Task: estimate the LC-ωPBE-D3(BJ)/SMD//B3LYP-D4 result for OH⁻-mediated Ge–Si bond scission in the SiGe model cluster GeH(GeH3)(SiH3)-SiH3 in water (extra explicit H2O: 3, etchant: 1 mol/L, pathway: direct, no adduct) (remark: this method missed its lab check; the change with temperature is unreliable; ωB97M-V's barriers for Ge and SiGe are far above those from measured etch rates).
Answer: log10 of the Eyring rate per bond in s⁻¹ (80 °C, 1 mol/L of etchant) -9.7

Q: What does r²SCAN molecular dynamics give for the recoil ejection of SiH3 from the surface of Si(111), with one H on each top Si atom, then modified (added H: 6.9 per nm²) (recoil: 3.853 eV to whole SiH3, direction: outward normal, surface attachment: 1 Si-Si bond, depth of group's Si below highest atom: 0.68 Å, cell: 1.15 nm², temperature: 0 K, one trajectory)?
A: The magnetic moment within the SiH3's atomic spheres (at 12.41 fs) is 0.00 μB, the magnetic moment within the SiH3's atomic spheres (at 24.79 fs) is 0.00 μB, the magnetic moment within the SiH3's atomic spheres (at 40.15 fs) is 0.00 μB, the magnetic moment within the SiH3's atomic spheres (at 59.95 fs) is 0.23 μB and the magnetic moment within the SiH3's atomic spheres (at 88.55 fs) is 0.28 μB.

Task: estimate the r²SCAN with half a core hole result for an O atom (of a hydroxyl; neighbours In at 2.20 Å (which has 6 O), Zn at 2.23 Å (4 O), In at 2.33 Å (6 O); H at 0.974 Å; 0.97 Å from the defect) at interstitial H (charge +1; as a hydroxyl; nearest metals In at 2.6 Å, Zn at 2.6 Å, In at 2.7 Å, In at 2.8 Å and Ga at 3.2 Å) in amorphous indium gallium zinc oxide with an atomic ratio of In:Ga:Zn = 4:1:1 (remark: such values missed their lab check; a learned potential made the glass).
Answer: shift of the onset of the O K-edge absorption (relative to the same atom without the defect) 2.12 eV and shift of the centroid of the O K-edge absorption (relative to the same atom without the defect) 1.31 eV

Q: What does LAK on r²SCAN geometries give for an O atom (of a hydroxyl; neighbours Zn at 1.96 Å (which has 4 O), Zn at 2.03 Å (4 O), In at 2.46 Å (4 O); H at 0.976 Å; 0.98 Å from the defect) at interstitial H (charge -1; as a hydroxyl; nearest metals Zn at 2.3 Å, Zn at 2.4 Å, Zn at 2.4 Å, Zn at 2.5 Å and In at 2.8 Å) in In-Zn-O in the amorphous phase (In:Zn at. ratio 1:5) (remark: such values missed their lab check; a learned potential made the glass; it may ionize in a larger cell; metals trap two of the electrons, and in HSE06 such forms are almost never as stable as charge +1)?
A: The quadrupole coupling C_Q of ¹⁷O is -5.85 MHz and the field-gradient asymmetry η is 0.67.

Q: What does r2SCAN give for W at the Σ3 CSL twist boundary on the (110) plane of bcc Mo (substituted for Mo, areal solute concentration 1.19 atoms/nm²) (remark: the solute's site lies off the boundary plane)?
A: The shortest W-Mo distance is 2.71 Å, the Bader charge of the W solute is -0.14 e and the expansion normal to the boundary, relative to the clean one is 0.00 Å.

Task: estimate the r²SCAN+rVV10 result for a free-standing (110) film of 8 cation layers cut from monoclinic (P21/c) ZrO2 (bare) (remark: not checked against measurements).
Answer: effective coordination number in cation layer 1 (counted from the surface, mean of both faces) 5.3, effective coordination number in cation layer 2 (counted from the surface, mean of both faces) 6.5, effective coordination number in cation layer 3 (counted from the surface, mean of both faces) 6.7 and effective coordination number in cation layer 4 (counted from the surface, mean of both faces) 6.7

Task: estimate the LDA result for polar orthorhombic (Pca21) Hf0.5Zr0.5O2 with Sc on 6.25% of the cation sites and compensating vacancies on 1.56% of the O sites ((001) film at 0% biaxial strain, one quasi-random Hf15Zr15Sc2O63 cell, uniform polarization reversal with oxygen crossing the cation planes, through Pbcm) (remark: not checked against measurements).
Answer: switching barrier 150.2 meV per formula unit, energy of the reversed state relative to the start, with the dopants left in place 2.2 meV per formula unit and spontaneous polarization (half the charge switched along c) 66.6 μC/cm²

Q: What does HSE06 (relaxed in HSE06) give for self-trapped holes (a peroxide at charge +2) in amorphous In-Ga oxide (In:Ga = 2:1) (on atoms within a few Å of an O site at the top of the valence band, originally bonded to Ga at 1.86 Å, Ga at 1.87 Å, In at 2.15 Å, Fermi level at the conduction band minimum, against the perfect film) (remark: a learned potential made the glass; not checked against measurements, and a related check on crystals missed; one site in one model; includes a lasting rearrangement of the glass)?
A: The formation energy (charge +1) is 1.78 eV.